Computed values

1. AlCrF6 in P4/mmm, P4/mmm ordering, 33% unlike pairs: LDA+U net magnetic moment 0.38 μB per atom